| compound | case | method | remark | result |
|---|---|---|---|---|
| h-BN | Si-on-B substitution | r²SCAN+rVV10 | - | silicon Bader net charge at a total defect charge of +1 3.21 e; silicon Bader net charge at a total defect charge of 0 2.46 e; silicon Bader net charge at a total defect charge of -1 2.28 e |
| AlMe3 adsorbed on bare cubic TaN(100), distorted | coverage 0.65 × 10¹⁴ cm⁻², molecular state | RPA@PBEsol//r²SCAN+rVV10 | not checked against measurements; the thin slab distorts; counts from the monomer, though the vapour can be largely dimers; the surface is metastable, as it has a lower form | adsorption energy, negative when adsorption is favourable -2.01 eV |
| reaction MoH2Cp2(g) + 10 HCOOH(g) → Mo(s) + 20 CO(g) + 16 H2(g) | - | rev-vdW-DF2 | this method missed its lab check, putting depositions too far uphill | electronic energy of reaction 23.57 eV; Gibbs free energy of reaction at 200 °C and 1 bar partial pressure of each gas 2.91 eV; Gibbs free energy of reaction at 300 °C and 1 bar partial pressure of each gas -0.56 eV; Gibbs free energy of reaction at 400 °C and 1 bar partial pressure of each gas -4.05 eV |
| gaseous CH3I | name: iodomethane | ωB97X-D3(BJ) | - | Hirshfeld atomic charge of C -0.12 e; Hirshfeld partial charge on each hydrogen atom 0.06 e; Hirshfeld atomic charge of I -0.04 e |
| (42-61) twin boundary in WC-type WC | - | r²SCAN + Landauer transport | this method missed its lab check on pure metals' clean boundaries; a lower structure may exist | specific resistance 8.87 fΩ m²; ⟨R⟩, average electron reflection probability 70.6 %; specific Landauer conductance (per unit area) 0.07963 ×10¹⁵ S/m² |
| the gas-phase ion-pair formation e⁻ + HiPr-amd → iPr-amd⁺ (rearranged) + H⁻ + e⁻ | parent molecule: N,N'-diisopropylacetamidine | B2GP-PLYP-D3(BJ)//ωB97X-D3(BJ) | not checked against measurements | 0 K thermochemical threshold energy 8.97 eV |
| free-standing slab model of the anatase (I41/amd) TiO$_2$ (100) surface containing 8 cation layers | ε$_∥$ = -2% (biaxial), no surface passivation | r²SCAN+rVV10 | not checked against measurements | mean cation q$_{Bader}$ (cation layer 1 from the surface, two-face average) 2.27 e; mean cation q$_{Bader}$ (cation layer 2 from the surface, two-face average) 2.33 e; mean cation q$_{Bader}$ (cation layer 3 from the surface, two-face average) 2.36 e; mean cation q$_{Bader}$ (cation layer 4 from the surface, two-face average) 2.36 e |
| Ti vacancy on Al/Ti-terminated Cmmm Al2Ti(010) | energetically favored termination of the ideal surface, Miller indices for a < b | PBEsol | the same calculation in r2SCAN missed its lab check on pure metals' adatoms; uses lower magnetic states in which it wasn't relaxed | diffusion barrier E$_m$ along [100] 2.65 eV; E$_f$ + E$_m$, diffusion ∥ [100], stoichiometric, 300 °C 3.03 eV; migration barrier across [100] 2.63 eV; Q$_⊥$ (E$_f$ + E$_m$) for diffusion perpendicular to [100], stoichiometric crystal at 300 °C 3.00 eV |